DFT results

crystal, symmetry, case, theory, density of states within about 0.4 eV of the Fermi energy [states/eV per atom]
Ti8Si2C3N3, P-3m1, "Sn substituting for Si, 25% Sn", HSEsol, 0.239
Nb3Au, Pm-3n, "Sb substituting for Nb, 8.33% Sb", r2SCAN+SOC, 0.916